Task: estimate the r2SCAN meta-GGA result for TlAuS2 in No. 90.
Answer: density 7.60 g/cm³, energy above competing phases 10 meV/atom and cohesive energy 3.11 eV/atom

Q: What does r2SCAN meta-GGA give for Ba5Bi7O18 in No. 1?
A: The density is 7.98 g/cm³, the energy above competing phases is 32 meV/atom and the cohesive energy is 4.42 eV/atom.

Q: What does PBE0 give for Ca18Mg5PtO24 in No. 1?
A: The density is 3.84 g/cm³.

Task: estimate the r2SCAN meta-GGA result for Nb32Ge15B in No. 8.
Answer: density 8.32 g/cm³, energy above competing phases 20 meV/atom, cohesive energy 6.13 eV/atom and states at Fermi level 0.35 per eV per atom

Q: What does r2SCAN meta-GGA give for CrNi14Si in No. 47?
A: The density is 8.75 g/cm³, the energy above competing phases is 48 meV/atom, the cohesive energy is 4.64 eV/atom and the states at Fermi level is 1.07 per eV per atom.

Q: What does PBE0 give for Ca24Mg7PdO32 in No. 12?
A: The density is 3.55 g/cm³ and the energy above competing phases is 96 meV/atom.

Q: What does r2SCAN+rVV10 give for K5LiIn2NHS5 in No. 2?
A: The density is 2.70 g/cm³, the energy above competing phases is 65 meV/atom and the cohesive energy is 3.33 eV/atom.

Q: What does r2SCAN meta-GGA give for La7Cu8RhO16 in No. 2?
A: The density is 5.59 g/cm³, the energy above competing phases is 61 meV/atom and the cohesive energy is 5.67 eV/atom.

Q: What does r2SCANh give for Ca3Ag8PbV16O48 in No. 89?
A: The density is 4.27 g/cm³ and the energy above competing phases is -2 meV/atom.

Q: What does r2SCAN+U give for Ge2VO6 in P42/mnm?
A: The density is 5.69 g/cm³ and the energy above competing phases is -5 meV/atom.

Task: estimate the r2SCAN meta-GGA result for Co3Pt4Si in No. 65.
Answer: density 14.75 g/cm³, energy above competing phases 86 meV/atom, cohesive energy 5.48 eV/atom and states at Fermi level 0.54 per eV per atom

Q: What does r2SCAN meta-GGA give for ScHf2Ti6N11 in No. 12?
A: The density is 6.80 g/cm³, the energy above competing phases is 24 meV/atom, the cohesive energy is 6.71 eV/atom and the states at Fermi level is 0.27 per eV per atom.

Task: estimate the r2SCAN meta-GGA result for Hf7O13(TeO3) in No. 1.
Answer: density 9.56 g/cm³ and cohesive energy 7.28 eV/atom

Q: What does r2SCAN meta-GGA give for VP2O7 in C2/c?
A: The density is 3.09 g/cm³, the energy above competing phases is 17 meV/atom and the cohesive energy is 5.55 eV/atom.

Task: estimate the r2SCAN meta-GGA result for NaCaBiMoO6 in No. 4.
Answer: density 5.93 g/cm³, energy above competing phases 72 meV/atom and cohesive energy 5.01 eV/atom

Task: estimate the r2SCAN+rVV10 result for In5N4 in No. 160.
Answer: density 6.92 g/cm³, energy above competing phases 32 meV/atom, cohesive energy 3.70 eV/atom and states at Fermi level 0.06 per eV per atom

Q: What does r2SCAN meta-GGA give for SrAu5 in P6/mmm?
A: The density is 13.93 g/cm³, the energy above competing phases is -36 meV/atom, the cohesive energy is 3.64 eV/atom and the states at Fermi level is 0.34 per eV per atom.

Q: What does r2SCAN+D4 give for Nd7O8Te2 in I4mm?
A: The density is 6.38 g/cm³, the energy above competing phases is 110 meV/atom and the states at Fermi level is 0.15 per eV per atom.

Q: What does r2SCAN meta-GGA give for MgMnN2 in No. 62?
A: The density is 4.14 g/cm³ and the cohesive energy is 4.27 eV/atom.

Task: estimate the r2SCAN meta-GGA result for KNaCaTaAs3 in No. 62.
Answer: density 4.48 g/cm³, energy above competing phases 61 meV/atom and cohesive energy 3.70 eV/atom

Task: estimate the r2SCAN meta-GGA result for Ag2Co2O7 in Fd-3m.
Answer: density 6.67 g/cm³, energy above competing phases 165 meV/atom, cohesive energy 3.76 eV/atom and states at Fermi level 0.48 per eV per atom

Task: estimate the r2SCAN+rVV10 result for KSiTe2 in No. 114.
Answer: density 3.65 g/cm³, energy above competing phases 39 meV/atom and cohesive energy 3.26 eV/atom

Q: What does r2SCAN+rVV10 give for KCuSc2S4 in No. 160?
A: The density is 3.29 g/cm³, the energy above competing phases is 18 meV/atom and the cohesive energy is 4.99 eV/atom.

Task: estimate the r2SCAN meta-GGA result for V48Ga15BC15O in No. 1.
Answer: density 6.48 g/cm³, energy above competing phases 35 meV/atom, cohesive energy 5.39 eV/atom and states at Fermi level 0.53 per eV per atom

Q: What does r2SCAN+rVV10 give for Y3AsSe3 in No. 221?
A: The density is 5.11 g/cm³, the energy above competing phases is 83 meV/atom and the cohesive energy is 5.46 eV/atom.

Task: estimate the r2SCAN meta-GGA result for Ba2PdHfO6 in No. 225.
Answer: density 7.99 g/cm³, energy above competing phases 25 meV/atom and cohesive energy 5.79 eV/atom

Q: What does r2SCAN meta-GGA give for Sn5O6 in No. 15?
A: The density is 5.80 g/cm³, the energy above competing phases is 46 meV/atom and the cohesive energy is 4.51 eV/atom.

Task: estimate the r2SCAN meta-GGA result for Ba3NTe in No. 74.
Answer: density 4.86 g/cm³, energy above competing phases 29 meV/atom, cohesive energy 3.81 eV/atom and states at Fermi level 0.14 per eV per atom

Q: What does r2SCAN meta-GGA give for ZrTe (zirconium monotelluride) in No. 164?
A: The density is 6.92 g/cm³, the energy above competing phases is 148 meV/atom, the cohesive energy is 4.87 eV/atom and the states at Fermi level is 0.60 per eV per atom.

Q: What does r2SCANh give for In7HfV7O28(CO4) in No. 8?
A: The density is 4.95 g/cm³ and the energy above competing phases is 53 meV/atom.

Q: What does r2SCAN+rVV10 give for AuAlF8 in No. 12?
A: The density is 4.71 g/cm³, the energy above competing phases is 19 meV/atom and the cohesive energy is 3.59 eV/atom.

Task: estimate the r2SCAN+U+rVV10 result for Mn2(SeO3)3(SeO4) in P-3.
Answer: density 4.32 g/cm³ and energy above competing phases 145 meV/atom